Computed values

Task: estimate the rev-vdW-DF2 result for Ni(CO)3 adsorbed on NiSi(111) exposing both Ni and Si atoms (remark: this method missed its lab check; some starts fell apart, so it may be short-lived).
Answer: formation energy taking Ni(s), CH4(g), H2O(g) and H2(g) as the reference states 4.58 eV